BiInO3 [Pna21] (gap: HSE06, wavelength: 589, thickness: 500) was studied in an independent-particle absorption spectrum with spin-orbit coupling (r2SCAN, with HSE06's shift), where its calculated absorption onset offset E_onset − Eg including SOC equals 0.09 eV, its index of refraction at λ = 589 nm with spin–orbit interaction equals 2.42 and its Δn (589 nm, with SOC) equals 0.096.